DFT results

Formula  Case  Functional  Remark  Result
a rearranged form of bare monoclinic HfO2(001), after replacing 11.4 O per nm² by 2 F each  1.05 nm² cell  r2SCAN+rVV10  a rebuilt layer, which a real surface needn't reach  back bonds broken per computational cell 12
amorphous In-Ga-Zn oxide (In:Ga:Zn = 2:1:1)  O atom (bonded to 1 In, 1 Ga and 2 Zn; 3.27 Å from the defect) at an O vacancy (charge 0; the missing O was bonded to 1 In, 1 Ga and 1 Zn; nearest metals Ga at 1.5 Å, In at 1.9 Å, Zn at 2.5 Å, Ga at 3.4 Å and Zn at 3.5 Å)  r2SCAN  not checked against measurements; a learned potential made the glass; with the core hole its sign may differ  O 1s binding energy shift without final-state effects, relative to the O average in the defect-free film 0.05 eV; ΔEB(O 1s, initial state) with respect to the same site in the defect-free cell 0.13 eV
gaseous TiF4(OH2)  name: aquatetrafluorotitanium  r2SCAN-D4//ωB97X-D3(BJ)  not checked against measurements; DFT may falsely share the charge between the ion's pieces  adiabatic ionization energy (AIE) with the cation as a loose complex of fragments 11.64 eV
gaseous Ga(NCO)3  name: tris(isocyanato)gallium  binary-encounter-Bethe (BEB) theory on Hartree-Fock orbitals with an ωB97M-V threshold  not checked against measurements  peak total electron-impact ionisation cross-section 13.8 Å²; electron energy E_max at peak ionization cross section 98 eV
Al(CH3CH(CH2)CH3)3F* + RuF4* → Al(CH3CH(CH2)CH3)2F* + Ru(CH3CH(CH2)CH3)F4* on the Al-terminated RuAl(100) surface  -  r2SCAN+rVV10//rev-vdW-DF2  the same calculation in rev-vdW-DF2 missed its lab check; the barrier may be too low, as DFT didn't follow the whole path  ETS − EIS, with the reactants adsorbed separately as the initial state 1.04 eV
amorphous SiO2 with 4.1 OH/nm²  reaction acetone → C3H6O* (in which the surface's O-Si bond parts), 1.45 nm² slab cell, gas phase at 10 Pa  transition-state theory on rev-vdW-DF2//r2SCAN+rVV10  this method missed its lab check on sticking probabilities; one patch of a glass that a learned potential made; the slab has a lower form; with estimated vibrations  base-10 logarithm of the per-site net rate in s⁻¹ at 150 °C, assuming no competing reactions -13.6; base-10 logarithm of the per-site net rate in s⁻¹ at 250 °C, assuming no competing reactions -11.3; base-10 logarithm of the per-site net rate in s⁻¹ at 350 °C, assuming no competing reactions -9.8; base-10 logarithm of the per-site net rate in s⁻¹ at 450 °C, assuming no competing reactions -8.7
gaseous IrS2  name: iridium disulfide  PBE0-D3(BJ)//ωB97X-D3(BJ)  not checked against measurements; lacks the spin-orbit correction  vertical electron affinity (VEA) 2.69 eV
gas-phase reaction Ru(EtCp)Et(CO)2 + H2 → Ru(EtCp)H(CO)2 + C2H6  -  transition-state theory on ωB97M(2)//PBE0-D3(BJ)  not checked against measurements; oxidative addition wasn't searched  log10 of the pseudo-first-order rate constant in s⁻¹ at 100 Pa of co-reactant and 200 °C -18.6; log10 of the pseudo-first-order rate constant in s⁻¹ at 100 Pa of co-reactant and 300 °C -14.6; log10 of the pseudo-first-order rate constant in s⁻¹ at 100 Pa of co-reactant and 400 °C -11.8